Calculated properties

[PET-OMat-S (machine-learned potential)] C4 Ti2 V1 W1 (P-1), point defect Cr_W, on 1 of 4 sublattice sites: substitutional energy = 0.39 eV
[PET-OMAD-S (machine-learned potential)] Cd5 Pb3 Se4 Sn2 Te6 (C2) (remark: doubtful: the cell and its end members may not have kept one structure): formation energy referenced to the Imm2 phases of Pb4SnSe2Te3 and Cd4SnSe2Te3 = 17.07 meV per atom
[MS-PBEl] Al3 Ba1 Cu2 (Cmcm), point defect Au_Cu, on 1 of 8 sublattice sites (remark: doubtful: it includes the strain energy of another functional's geometry): substitutional energy = -0.89 eV
[PBEsol+DMFT] Cr1 N5 Ti2 Zr2 (I4mm), neutral point defect V_Ti (site 1 of 2), 50-atom simulation cell (remark: not the ground state): largest long-lived d-shell local moment in the paramagnetic state = 3.145 Bohr magnetons, maximum instantaneous local moment of a d shell = 3.387 Bohr magnetons
[HISS] Mg2 Ni1 O3 (P-3m1), (11-20) surface, film thickness 6.0 Å: highest spin magnetic moment among all atomic sites = 1.730 Bohr magnetons
[PBEsol+DMFT] Al1 Hf2 Nb1 (Cmcm), (010) surface, film thickness 4.9 Å: largest long-lived d-shell local moment in the paramagnetic state = 0.075 Bohr magnetons, maximum instantaneous local moment of a d shell = 1.756 Bohr magnetons, quasiparticle mass renormalization = 1.033
[MACE-MPA-0 (machine-learned potential)] Cu7 Ru1 V1 (Imm2): B0 = 144 GPa
[r2SCAN] Sr4CaO5 (I4/m), (110) surface, 5.6 Å film: E_vac − E_VBM = 3.42 eV